formula & method & remark & result \\
\hline
non-crystalline 95SiO$_{2}$–5TiO$_{2}$ (mol%) & r2SCAN & a learned potential made the glass & ε$_{s}$ 3.98 \\
amorphous Si75Na25 oxide & r2SCAN+rVV10 & a learned potential made the glass & gravimetric density 2.393 g/cm³; Young modulus 59.7 GPa; mean number of nearest neighbours around a cation 4.29; avg. bond length 1.869 Å; E$_{form}$ -2.87 eV atom⁻¹ \\
non-crystalline HfO$_{0.8}$N$_{0.8}$ & r2SCAN+rVV10 & a learned potential made the glass & gravimetric density 10.09 g/cm³; Young modulus 163 GPa; mean number of nearest neighbours around a cation 5.90; avg. bond length 2.136 Å; E$_{form}$ -2.68 eV atom⁻¹ \\
amorphous Hf71Lu18Zr11 oxynitride with 50% N & r2SCAN+rVV10 & a learned potential made the glass & gravimetric density 9.405 g/cm³; Young modulus 153 GPa; mean number of nearest neighbours around a cation 5.84; avg. bond length 2.164 Å; E$_{form}$ -2.69 eV atom⁻¹ \\
a-Fe$_{45}$Ni$_{40}$P$_{15}$ & r2SCAN & a learned potential made the glass & gravimetric density 7.729 g/cm³; average coordination number Z 12.3; avg. bond length 2.530 Å; E$_{form}$ -0.125 eV atom⁻¹ \\
amorphous Al61Si22Y17 oxide & r2SCAN+rVV10 & a learned potential made the glass & gravimetric density 3.343 g/cm³; Young modulus 113 GPa; mean number of nearest neighbours around a cation 4.71; avg. bond length 1.892 Å; E$_{form}$ -3.26 eV atom⁻¹ \\
non-crystalline 60.6SiO$_{2}$–20.2GeO$_{2}$–6.4Al$_{2}$O$_{3}$–12.8ZrO$_{2}$ (mol%) & r2SCAN+rVV10 & a learned potential made the glass & gravimetric density 2.878 g/cm³; Young modulus 62.7 GPa; mean number of nearest neighbours around a cation 4.20; avg. bond length 1.723 Å; E$_{form}$ -2.81 eV atom⁻¹ \\
amorphous Si oxynitride with 48% N & r2SCAN & a learned potential made the glass & ε$_{s}$ 6.42 \\